{"compound": "Ca2Zn4Ga3Sn", "space_group": "P-4m2", "method": "DFT (r2SCAN)", "shortest Zn–Ga distance [Å]": 2.43, "shortest Zn–Sn distance [Å]": 2.70, "shortest Ca–Ga distance [Å]": 3.21}